Computed values

crystal; symmetry; case; theory; MLIP adsorption energy of CO at the MLIP-relaxed geometry, without DFT relaxation [eV]
ScNaTe2 (10-14) surface; #166; slab: large; learned potential, on a structure that it relaxed and DFT didn't; -0.57